First-principles data

pristine ruthenium (0001) substrate, surface Ru atom (bonded to 9 Ru, and to O of the adsorbate; level with the adsorbate-free surface's top heavy atom) beside intact adsorbed butanal, adsorption density 0.99 nm⁻² | r2SCAN on r2SCAN+rVV10 geometries | Bader charge of Ru (ground state): 0.16 e | Bader charge of Ru (with the core hole, counting its charge): -0.13 e